Sr$_2$N$_3$H (#109), element: N by r²SCAN, initial state alone -> mean initial-state N 1s core-level binding energy 396.96 eV, range of initial-state N 1s binding energies across sites 2.50 eV